According to r2SCAN, V_O near the a-HfO2/a-InGa3Zn2O8 interface (5.5 Å into the amorphous HfO2 from interface 2, total charge +1, reaction: H in the O vacancy → the vacancy + H on a nearby anion) (remark: one path at one site in one model; only H's modes are counted, with one too many at the saddle; not checked against measurements) has a ZPE correction to the forward barrier (H) of -0.049 eV, a ZPE correction to Ea,fwd with D in place of H of -0.035 eV, a ZPE(transition state) − ZPE(final state) for hydrogen of -0.126 eV, a zero-point shift of the backward barrier, ²H of -0.089 eV, a ZPE correction to the reaction energy (H) of 0.077 eV and a reaction ZPE change, products minus reactants, with D of 0.054 eV.
According to ωB97M-V/C-PCM//B3LYP-D4 with no outer waters and a literature proton hydration energy, the aqueous equilibrium [Al(NO3)(H2O)5]²⁺ ⇌ [Al(NO3)(OH)(H2O)4]⁺ + H⁺ (ligand, in any protonation state: nitrate) (remark: the same calculation in ωB97M-V/SMD missed its lab check) has an acidity constant pK_a at 25 °C of -7.0.